Computed values

tetragonal Sr2NiRh3Sb4 in P-4m2 by DFT-r2SCAN -> ρ 7.80 g cm⁻³
rhombohedral CoPaF6 in R-3 by r2SCAN+U -> Co 3d orbital occupancy per atom 7.1, Co 3d-band center vs. VBM (occupied states) -4.88 eV, Pa 6d orbital occupancy per atom 1.1, Pa 6d-band center vs. VBM (occupied states) -7.35 eV, Pa 5f orbital occupancy per atom 1.7, Pa 5f-band center vs. VBM (occupied states) -2.43 eV
Rb2PbSn2S4 in C2/m by r2SCAN+rVV10 -> effective mass of electrons 0.51 m_e
tetragonal Nb3Ge2 in P4/mbm by DFT-r2SCAN -> interband ε2 at 0.5 eV 76, interband ε2 at 0.75 eV 46, interband ε2 at 1 eV 42, interband ε2 at 1.25 eV 34, interband ε2 at 1.5 eV 28, interband ε2 at 2 eV 20
triclinic Mn2F7 in P-1 by r2SCAN+U+rVV10 -> largest magnetic moment from the spin density integrated over an atomic sphere 3.11 μB
orthorhombic Sr3CaSe4 in Cmmm by r2SCAN+rVV10 -> shear elastic modulus 32.1 GPa, elastic modulus 78.8 GPa, Poisson's ratio 0.23, ρ 4.39 g cm⁻³, B 48.3 GPa, universal elastic anisotropy (AU) 0.61
orthorhombic Fe5Zn3 in Pmm2 by DFT-r2SCAN -> Fe-3d N(EF) per eV per Fe atom 0.49, Zn-3d N(EF) per eV per Zn atom 0.011
rhombohedral NaSm2US6 in R3 by r2SCAN+rVV10 -> U-site m_spin magnitude (incl. SOC, excl. 4f moments) 1.13 μB